Computed values

| Crystal | Symmetry | Method | Result |
|---|---|---|---|
| C9H6N6 | P-1 | HSE06 | theoretical least direct gap 4.35 eV; theoretical band gap with spin-orbit coupling 4.32 eV |
| YNi<sub>3</sub>CuAl | P2/m | r²SCAN | field gradient Vzz (Y) 9.05 ×10²¹ V/m²; field gradient's asymmetry (Y) 0.26; field gradient Vzz (Cu) 4.76 ×10²¹ V/m²; field gradient's asymmetry (Cu) 0.32; quadrupole coupling size (Cu) 25.3 MHz; highest NQR line (Cu) 12.9 MHz |
| SrYFe<sub>2</sub>O<sub>6</sub> | Pmn2<sub>1</sub> | r²SCAN+U | formation energy -2.52 eV per atom |
| Cs<sub>2</sub>MgPu<sub>2</sub>S<sub>6</sub> | C2/m | HSE06 | theoretical band gap 1.79 eV |
| CrSb<sub>2</sub>F<sub>12</sub> | P-1 | r²SCAN+U+rVV10 | energy above hull 80 meV/atom; density 4.41 g/cm³; formation energy with spin-orbit coupling -2.518 eV/atom |
| Ca<sub>2</sub>MgPd<sub>3</sub>Sb<sub>4</sub> | P-4m2 | r²SCAN | bulk modulus 76 GPa |
| KAg<sub>2</sub>CuCl<sub>6</sub> | P1 | r²SCAN+U+rVV10 | states at the Fermi level 0.30 per eV per atom |
| BaBiAs<sub>2</sub> | C2/m | r²SCAN+rVV10 | shear modulus 22.3 GPa; Young's modulus 55.5 GPa; Poisson ratio 0.25; density 6.75 g/cm³; hydrostatic bulk modulus 36.3 GPa; universal anisotropy index 0.62 |